First-principles data

Within DFT (r2SCAN), TiNb₂C₃ (P3̄m1, no. 164) is found to have a Wulff shape elongation of 1, a degree of flatness of the equilibrium particle shape of 1.002, a surface area fraction of the dominant form on the equilibrium crystal shape of 100 %, a weighted surface energy of the Wulff shape of 1.63 J m-2, a formation energy of a 5 nm nanoparticle of -0.605 eV/atom and a sphericity of the Wulff shape of 0.81.

Within r2SCAN+rVV10, Ca₃Mg₄Sn₄ (Immm, no. 71) is found to have a Wulff shape elongation of 1, a degree of flatness of the equilibrium particle shape of 1.132, a surface area fraction of the dominant form on the equilibrium crystal shape of 22 %, a weighted surface energy of the Wulff shape of 0.83 J m-2, a formation energy of a 5 nm nanoparticle of -0.400 eV/atom and a sphericity of the Wulff shape of 0.95.

Within DFT (r2SCAN), Hf3GeO8 (I-42m) is found to have a Wulff shape elongation of 1, a degree of flatness of the equilibrium particle shape of 1.14, a weighted surface energy of the Wulff shape of 1.56 J m-2, a formation energy of a 5 nm nanoparticle of -3.169 eV/atom and a sphericity of the Wulff shape of 0.947.

LiWO₃ (R3c, no. 161) was studied in r2SCAN+rVV10 (remark: with most of the surface rearranged), where its Wulff shape elongation equals 1.02, its degree of flatness of the equilibrium particle shape equals 1, its surface area fraction of the dominant form on the equilibrium crystal shape equals 25 %, its weighted surface energy of the Wulff shape equals 1.48 J m-2, its formation energy of a 5 nm nanoparticle equals -2.194 eV/atom and its sphericity of the Wulff shape equals 0.97.

ZnBeSe₂ (I4̄2d, no. 122) was studied in r2SCAN+rVV10, where its Wulff shape elongation equals 1, its degree of flatness of the equilibrium particle shape equals 1.01, its surface area fraction of the dominant form on the equilibrium crystal shape equals 67 %, its weighted surface energy of the Wulff shape equals 0.62 J m-2, its formation energy of a 5 nm nanoparticle equals -0.777 eV/atom and its sphericity of the Wulff shape equals 0.905.

MgCdO2 (R-3m) was studied in DFT (r2SCAN), where its Wulff shape elongation equals 1.02, its degree of flatness of the equilibrium particle shape equals 1, its surface area fraction of the dominant form on the equilibrium crystal shape equals 100 %, its weighted surface energy of the Wulff shape equals 0.84 J m-2, its formation energy of a 5 nm nanoparticle equals -1.969 eV/atom and its sphericity of the Wulff shape equals 0.81.

TiRuO4 (Cmmm) was studied in DFT (r2SCAN), where its Wulff shape elongation equals 1.39, its degree of flatness of the equilibrium particle shape equals 1.27, its surface area fraction of the dominant form on the equilibrium crystal shape equals 34 %, its weighted surface energy of the Wulff shape equals 1.214 J m-2 and its formation energy of a 5 nm nanoparticle equals -2.088 eV/atom.

Within DFT (r2SCAN), AcMnO₃ (Pm3̄m, no. 221) is found to have a Wulff shape elongation of 1, a degree of flatness of the equilibrium particle shape of 1, a weighted surface energy of the Wulff shape of 1.213 J m-2, a formation energy of a 5 nm nanoparticle of -2.895 eV/atom and a sphericity of the Wulff shape of 0.92.

Li₃Ga₁₄ (R3m, no. 160) was studied in r2SCAN+rVV10 (remark: with most of the surface rearranged), where its Wulff shape elongation equals 1, its degree of flatness of the equilibrium particle shape equals 1, its surface area fraction of the dominant form on the equilibrium crystal shape equals 19 %, its weighted surface energy of the Wulff shape equals 0.97 J m-2, its formation energy of a 5 nm nanoparticle equals -0.013 eV/atom and its sphericity of the Wulff shape equals 0.98.

Within r2SCAN+rVV10, Ba₆Sn₂O (P2₁/c, no. 14) is found to have a Wulff shape elongation of 1.03, a degree of flatness of the equilibrium particle shape of 1.04, a surface area fraction of the dominant form on the equilibrium crystal shape of 30 %, a weighted surface energy of the Wulff shape of 0.46 J m-2, a formation energy of a 5 nm nanoparticle of -0.973 eV/atom and a sphericity of the Wulff shape of 0.916.

Within DFT (r2SCAN), CaReB₄ (Cmmm, no. 65) is found to have a Wulff shape elongation of 1.07, a degree of flatness of the equilibrium particle shape of 1.066, a surface area fraction of the dominant form on the equilibrium crystal shape of 45 %, a weighted surface energy of the Wulff shape of 2.25 J m-2, a formation energy of a 5 nm nanoparticle of -0.254 eV/atom and a sphericity of the Wulff shape of 0.94.

Within DFT (r2SCAN), Pu₅AsS₄ (I4/m, no. 87) is found to have a Wulff shape elongation of 1, a degree of flatness of the equilibrium particle shape of 1, a weighted surface energy of the Wulff shape of 0.78 J m-2, a formation energy of a 5 nm nanoparticle of -1.868 eV/atom, a sphericity of the Wulff shape of 0.81 and an area fraction of {001} facets in the Wulff shape of 34 %.

arsenopyrite-type RuSbTe (P21/c) was studied in r2SCAN+rVV10, where its Wulff shape elongation equals 1.03, its degree of flatness of the equilibrium particle shape equals 1.082, its surface area fraction of the dominant form on the equilibrium crystal shape equals 24 %, its weighted surface energy of the Wulff shape equals 1.30 J m-2, its formation energy of a 5 nm nanoparticle equals -0.142 eV/atom and its sphericity of the Wulff shape equals 0.93.

Within DFT (r2SCAN), Ca4Ta2O9 (P-3c1) is found to have a Wulff shape elongation of 1, a degree of flatness of the equilibrium particle shape of 1.3, a weighted surface energy of the Wulff shape of 1.08 J m-2, a formation energy of a 5 nm nanoparticle of -3.216 eV/atom and a sphericity of the Wulff shape of 0.91.

Within DFT (r2SCAN), SrHf(AsO₄)₂ (C2/m, no. 12) is found to have a Wulff shape elongation of 1.13, a degree of flatness of the equilibrium particle shape of 1.52, a surface area fraction of the dominant form on the equilibrium crystal shape of 55 %, a weighted surface energy of the Wulff shape of 0.71 J m-2, a formation energy of a 5 nm nanoparticle of -2.298 eV/atom and a sphericity of the Wulff shape of 0.828.

Within DFT (r2SCAN), La₅Au₃ (P6₃/mcm, no. 193) is found to have a Wulff shape elongation of 1, a degree of flatness of the equilibrium particle shape of 1.16, a weighted surface energy of the Wulff shape of 0.85 J m-2, a formation energy of a 5 nm nanoparticle of -0.462 eV/atom, a sphericity of the Wulff shape of 0.98 and an area fraction of {0001} facets in the Wulff shape of 4 %.

Within r2SCAN+rVV10, La₄Ge₂Bi (I4̄2d, no. 122) is found to have a Wulff shape elongation of 1.06, a degree of flatness of the equilibrium particle shape of 1, a surface area fraction of the dominant form on the equilibrium crystal shape of 34 %, a weighted surface energy of the Wulff shape of 1.03 J m-2, a formation energy of a 5 nm nanoparticle of -0.778 eV/atom and a sphericity of the Wulff shape of 0.98.

Within DFT (r2SCAN), melilite-type Ba₂MnGe₂O₇ is found to have a Wulff shape elongation of 1, a degree of flatness of the equilibrium particle shape of 1.272, a surface area fraction of the dominant form on the equilibrium crystal shape of 39 %, a weighted surface energy of the Wulff shape of 0.87 J m-2, a formation energy of a 5 nm nanoparticle of -2.307 eV/atom and a sphericity of the Wulff shape of 0.95.

BaLaCuSe3 (Pnma) was studied in r2SCAN+rVV10, where its Wulff shape elongation equals 1.15, its degree of flatness of the equilibrium particle shape equals 1.091, its surface area fraction of the dominant form on the equilibrium crystal shape equals 52 %, its weighted surface energy of the Wulff shape equals 0.63 J m-2, its formation energy of a 5 nm nanoparticle equals -1.731 eV/atom and its sphericity of the Wulff shape equals 0.90.

MoSi2-type Zr₂Pd (I4/mmm, no. 139) was studied in DFT (r2SCAN), where its Wulff shape elongation equals 1, its degree of flatness of the equilibrium particle shape equals 1.15, its weighted surface energy of the Wulff shape equals 1.70 J m-2, its formation energy of a 5 nm nanoparticle equals -0.219 eV/atom and its sphericity of the Wulff shape equals 0.94.

Within r2SCAN+U, NiNb2O6 (P42/mnm) is found to have a Wulff shape elongation of 1.22, a degree of flatness of the equilibrium particle shape of 1, a surface area fraction of the dominant form on the equilibrium crystal shape of 25 %, a weighted surface energy of the Wulff shape of 1.17 J m-2, a formation energy of a 5 nm nanoparticle of -2.516 eV/atom and a sphericity of the Wulff shape of 0.96.

Sc₅TiN₆ (C2/m, no. 12) was studied in DFT (r2SCAN), where its Wulff shape elongation equals 1, its degree of flatness of the equilibrium particle shape equals 1, its weighted surface energy of the Wulff shape equals 1.38 J m-2, its formation energy of a 5 nm nanoparticle equals -2.004 eV/atom and its sphericity of the Wulff shape equals 0.81.

Within r2SCAN+rVV10, Hf4N5 (I4/m) is found to have a Wulff shape elongation of 1, a degree of flatness of the equilibrium particle shape of 1, a surface area fraction of the dominant form on the equilibrium crystal shape of 57.7 %, a weighted surface energy of the Wulff shape of 1.72 J m-2, a formation energy of a 5 nm nanoparticle of -1.736 eV/atom and a sphericity of the Wulff shape of 0.85.

Sc₁₂Ni₆Sn (Im3̄, no. 204) was studied in DFT (r2SCAN), where its Wulff shape elongation equals 1, its degree of flatness of the equilibrium particle shape equals 1, its weighted surface energy of the Wulff shape equals 1.41 J m-2, its formation energy of a 5 nm nanoparticle equals -0.211 eV/atom, its sphericity of the Wulff shape equals 0.98 and its area fraction of {100} facets in the Wulff shape equals 15.8 %.

Within DFT (r2SCAN), Gd2NiRh (Pmc21) is found to have a Wulff shape elongation of 1.07, a degree of flatness of the equilibrium particle shape of 1.04, a surface area fraction of the dominant form on the equilibrium crystal shape of 27.9 %, a weighted surface energy of the Wulff shape of 1.22 J m-2, a formation energy of a 5 nm nanoparticle of -0.341 eV/atom and a sphericity of the Wulff shape of 0.95.

Within DFT (r2SCAN), Ag2Cr3TaS8 (R-3m) is found to have a Wulff shape elongation of 1.01, a degree of flatness of the equilibrium particle shape of 1, a surface area fraction of the dominant form on the equilibrium crystal shape of 41 %, a weighted surface energy of the Wulff shape of 0.71 J m-2, a formation energy of a 5 nm nanoparticle of -0.778 eV/atom and a sphericity of the Wulff shape of 0.96.

Within DFT (r2SCAN), Zr₃As (P4₂/n, no. 86) is found to have a Wulff shape elongation of 1, a degree of flatness of the equilibrium particle shape of 1.01, a surface area fraction of the dominant form on the equilibrium crystal shape of 17 %, a weighted surface energy of the Wulff shape of 1.76 J m-2, a formation energy of a 5 nm nanoparticle of -0.552 eV/atom and a sphericity of the Wulff shape of 0.97.

Fe₂Co₃Si (Cmmm, no. 65) was studied in DFT (r2SCAN), where its Wulff shape elongation equals 1.02, its degree of flatness of the equilibrium particle shape equals 1.04, its weighted surface energy of the Wulff shape equals 2.398 J m-2, its formation energy of a 5 nm nanoparticle equals -0.091 eV/atom and its sphericity of the Wulff shape equals 0.93.

Sc5SbSe4 (Immm) was studied in r2SCAN+rVV10, where its Wulff shape elongation equals 1.09, its degree of flatness of the equilibrium particle shape equals 1, its weighted surface energy of the Wulff shape equals 0.64 J m-2, its formation energy of a 5 nm nanoparticle equals -1.554 eV/atom and its sphericity of the Wulff shape equals 0.81.

Within r2SCAN+rVV10, ReGa3 (P42/mnm) (remark: with most of the surface rearranged) is found to have a Wulff shape elongation of 1, a degree of flatness of the equilibrium particle shape of 1.05, a surface area fraction of the dominant form on the equilibrium crystal shape of 55 %, a weighted surface energy of the Wulff shape of 1.444 J m-2, a formation energy of a 5 nm nanoparticle of 0.136 eV/atom and a sphericity of the Wulff shape of 0.93.

Sc₂SiAs (Cmcm, no. 63) was studied in DFT (r2SCAN), where its Wulff shape elongation equals 1.06, its degree of flatness of the equilibrium particle shape equals 1.13, its surface area fraction of the dominant form on the equilibrium crystal shape equals 67 %, its weighted surface energy of the Wulff shape equals 0.90 J m-2, its formation energy of a 5 nm nanoparticle equals -1.043 eV/atom and its sphericity of the Wulff shape equals 0.83.

Within DFT (r2SCAN), La₄Ti₃O₁₂ (R3̄, no. 148) is found to have a Wulff shape elongation of 1, a degree of flatness of the equilibrium particle shape of 1.24, a surface area fraction of the dominant form on the equilibrium crystal shape of 19 %, a weighted surface energy of the Wulff shape of 1.13 J m-2, a formation energy of a 5 nm nanoparticle of -3.537 eV/atom and a sphericity of the Wulff shape of 0.948.